r2SCAN meta-GGA gives Mn4Ti5 (P-3m1, trigonal) a magnetic moment of 0.4 μB per atom.
r2SCAN meta-GGA gives dititanium nitride (P-3m1, trigonal) a colour CIELAB (L*) of 76, a colour CIELAB (a*) of 1, a colour CIELAB (b*) of 5 and a colour CIELAB (C*) of 5.
r2SCAN meta-GGA predicts that CuPd3SrB (P6/mmm, hexagonal) has an elastic constant (C11) of 202 GPa, an elastic constant (C12) of 86.7 GPa, an elastic constant (C13) of 69.6 GPa, an elastic constant (C33) of 220 GPa and an elastic constant (C44) of 41.7 GPa.
r2SCAN+rVV10 gives TaBaCsSe4 (P2_1/m, monoclinic) a mean Bader basin volume (Cs) of 39.6 Å³, a mean Bader basin volume (Ba) of 28.0 Å³, a mean Bader basin volume (Ta) of 15.8 Å³ and a mean Bader basin volume (Se) of 40.4 Å³.
r2SCAN meta-GGA gives Sc3PdZn3Ge2 (P-62m) an absorption of a small sphere in water (400 to 700 nm) of 12 μm²/μm³ and an absorption of a small sphere in water (700 to 1350 nm) of 5.5 μm²/μm³.
r2SCAN meta-GGA gives Cu4LaP3 (P4/nmm, tetragonal) a unscreened plasma energy of free electrons of 3.05 eV, a least unscreened plasma energy over polarisations of 2.64 eV, a lowest plasmon of 16.36 eV, a sunlight absorbed by an opaque piece of 53 %, a daylight through a 10 nm film of 20 % and a width of hyperbolic range of 0.00 eV.
r2SCAN meta-GGA predicts that OsPS (P21/c) has a mean Bader charge (Os) of 0.46 e, a mean Bader charge (P) of 0.07 e and a mean Bader charge (S) of -0.52 e.
r2SCAN+rVV10 predicts that C11H9BrN2O2 (P-1, triclinic) has a mean Bader basin volume (C) of 9.6 Å³, a mean Bader basin volume (H) of 5.5 Å³, a mean Bader basin volume (O) of 15.8 Å³, a mean Bader basin volume (N) of 16.3 Å³ and a mean Bader basin volume (Br) of 37.8 Å³.
r2SCAN+U gives CoLa2CaO6 (P-1, triclinic) an elastic constant (C44) of 69.0 GPa, an elastic constant (C55) of 78.2 GPa, an elastic constant (C66) of 62.0 GPa, an elastic constant (C14) of -2.6 GPa, an elastic constant (C15) of 0.8 GPa and an elastic constant (C16) of 22.5 GPa.
r2SCAN meta-GGA gives PtNi3Fe (P-1, triclinic) a formation energy of -0.1 eV per atom.
r2SCAN meta-GGA predicts that InNiCa (Pnma, orthorhombic) has a theoretical band gap of 0.0 eV.
r2SCAN meta-GGA predicts that Fe8Ti3Ge (R3m, rhombohedral) has a mean Bader basin volume (Ti) of 10.7 Å³, a mean Bader basin volume (Fe) of 13.5 Å³ and a mean Bader basin volume (Ge) of 17.7 Å³.